Calculated properties

Ni9PdPt2 (space group P4/mmm) by DFT-r2SCAN -> DOS at the Fermi level (SOC included) 1.28 per eV per atom
La₂NiIrGa (space group #129) by DFT-r2SCAN -> DOS at the Fermi level (SOC included) 0.69 per eV per atom
ScMgAuZn (space group #216) by DFT-r2SCAN -> DOS at the Fermi level (SOC included) 0.51 per eV per atom
Mg₂Pd₂Sn (space group #127) by DFT-r2SCAN -> DOS at the Fermi level (SOC included) 0.31 per eV per atom
Hf₄Fe₅Al (space group #123) by DFT-r2SCAN -> DOS at the Fermi level (SOC included) 0.29 per eV per atom, cohesive energy with SOC 5.22 eV/atom
Sc5Ga2Sb (space group I4/mcm) by DFT-r2SCAN -> DOS at the Fermi level (SOC included) 0.83 per eV per atom
Heusler MgNi₂Sn by DFT-r2SCAN -> DOS at the Fermi level (SOC included) 0.48 per eV per atom
SrPt₃Au₂ (space group #191) by DFT-r2SCAN -> DOS at the Fermi level (SOC included) 0.56 per eV per atom
NiPtAu₂ (space group #99) by DFT-r2SCAN -> DOS at the Fermi level (SOC included) 0.73 per eV per atom
YNiSn₄ (space group #65) by DFT-r2SCAN -> DOS at the Fermi level (SOC included) 0.36 per eV per atom
NbAu₈Al₂ (space group #12) by DFT-r2SCAN -> DOS at the Fermi level (SOC included) 0.40 per eV per atom
SrCa₂SbO₆ (space group #148) by DFT-r2SCAN -> DOS at the Fermi level (SOC included) 0.61 per eV per atom
WNi₂Pt (space group #62) by DFT-r2SCAN -> DOS at the Fermi level (SOC included) 0.57 per eV per atom, cohesive energy with SOC 5.66 eV/atom
TiWMoCr (space group #216) by DFT-r2SCAN -> DOS at the Fermi level (SOC included) 0.80 per eV per atom
ScCu₅Au₆ (space group #65) by DFT-r2SCAN -> DOS at the Fermi level (SOC included) 0.38 per eV per atom
Ba2Ir7O18 (space group P-1) by DFT-r2SCAN -> DOS at the Fermi level (SOC included) 0.45 per eV per atom